Computed values

According to DFT (r2SCAN), an O atom (bonded to 3 In and 1 Ga; to 4 In without the defect; 2.70 Å from the defect) at interstitial H (charge -1; as H on metal; nearest metals In at 1.9 Å, In at 1.9 Å, In at 2.8 Å, In at 3.0 Å and In at 3.3 Å) in non-crystalline In-Ga oxide of metal composition In:Ga = 2:1 (remark: such values missed their lab check; a learned potential made the glass; usually not the lowest form at this charge; includes a lasting rearrangement of the glass) has a C_Q(¹⁷O) of -1.80 MHz and an asymmetry parameter η of the electric field gradient tensor of 0.83.